A Li atom occupying a Zr lattice site (Li_Zr) in baddeleyite (ZrO2) (M_tot = 1 μ_B at q = 0, M_tot = 0 μ_B at q = -1) was studied in HISS + one-dimensional multiphonon theory with HSE06 coupling (remark: the host also self-traps holes; from an extrapolated curve; near or past the s-wave limit, so it only shows fast capture; such values missed their lab check badly, and real capture can be far faster), where its σp (direct multiphonon, 300 K, q = -1) equals 4.4e-13 cm².
Within r2SCAN + one-dimensional multiphonon theory with HSE06 coupling, a Cr atom occupying a Ga lattice site (Cr_Ga) in monoclinic Ga2O3 (on Ga bonded to 4 O at 1.84 Å on average, magnetization 1 μB per cell at charge +2 and 2 μB per cell at charge +1, not the lowest-energy form at charge +1) (remark: from an extrapolated curve; other routes probably dominate; such values missed their lab check badly, and real capture can be far faster) is found to have a σn (direct multiphonon, 300 K, q = +2) of 5.7e-21 cm².